HfSiO4 in I41/amd, B on Si's site next to a vacancy of O, charge 0, spin 1/2, about Cs symmetry, nucleus: Si with 4 O at 1.62 to 1.63 Å, 3.6 Å from the atom with the most spin by DFT-HSE06 (remark: the isotropic part lacks core polarization) => ²⁹Si principal hyperfine coupling constant (smallest in magnitude) -11.5 MHz, ²⁹Si principal hyperfine coupling constant (intermediate in magnitude) -11.5 MHz, largest-magnitude principal component of A(²⁹Si) -13.6 MHz
diamond cubic Si in Fd-3m, Ni interstitial neighboring substitutional Sn (Ni_{i}–Sn_{Si}), charge +1, spin 1/2, about Cs symmetry, nucleus: Si with 4 Si at 2.34 to 2.36 Å, 4.57 Å from the atom with the most spin, mean of 2 alike by DFT-HSE06 (remark: sensitive to the k-mesh; the isotropic part lacks core polarization) => ²⁹Si principal hyperfine coupling constant (smallest in magnitude) -4.29 MHz, ²⁹Si principal hyperfine coupling constant (intermediate in magnitude) -4.92 MHz, largest-magnitude principal component of A(²⁹Si) -13.6 MHz
HfZrO4 in Pc, Si on Hf's site next to W on Hf's site, polar orthorhombic phase, Hf and Zr in alternate (001) planes, charge +1, spin 1/2, about C1 symmetry, nucleus: Si with 4 O at 1.64 to 1.69 Å, part of the defect, 4.15 Å from the atom with the most spin by DFT-HSE06 (remark: the isotropic part lacks core polarization) => ²⁹Si principal hyperfine coupling constant (smallest in magnitude) 0.15 MHz, ²⁹Si principal hyperfine coupling constant (intermediate in magnitude) 0.18 MHz, largest-magnitude principal component of A(²⁹Si) -0.47 MHz
β-Si3N4, Bi on the Si site (BiSi), charge 0, spin 1/2, about Cs symmetry, nucleus: Si with 4 N at 1.69 to 1.76 Å, 3.97 Å from the atom with the most spin by DFT-HSE06 (remark: this charge is never the stable one; the isotropic part lacks core polarization) => ²⁹Si principal hyperfine coupling constant (smallest in magnitude) 3.43 MHz, ²⁹Si principal hyperfine coupling constant (intermediate in magnitude) 5.81 MHz, largest-magnitude principal component of A(²⁹Si) 6.32 MHz
4H-SiC in P63mc, S on C's site next to interstitial O, 4H polytype, charge +1, spin 1/2, on the quasi-cubic site of C, about C1 symmetry, nucleus: Si with 1 O at 1.78 Å and 4 C at 1.90 to 1.95 Å, 1.9 Å from the atom with the most spin by DFT-HSE06 (remark: this charge is never the stable one; the isotropic part lacks core polarization) => ²⁹Si principal hyperfine coupling constant (smallest in magnitude) 17.6 MHz, ²⁹Si principal hyperfine coupling constant (intermediate in magnitude) 18.9 MHz, largest-magnitude principal component of A(²⁹Si) 19.6 MHz
zinc-blende SiGe, Ag on the Si site (AgSi), an ordered alloy, charge -1, spin 1, about C3v symmetry, nucleus: Si with 4 Ge at 2.37 to 2.41 Å, 3.9 Å from the atom with the most spin, mean of 3 alike by DFT-HSE06 (remark: the ground state is unsure; the isotropic part lacks core polarization) => ²⁹Si principal hyperfine coupling constant (smallest in magnitude) -3.96 MHz, ²⁹Si principal hyperfine coupling constant (intermediate in magnitude) -3.99 MHz, largest-magnitude principal component of A(²⁹Si) -7.15 MHz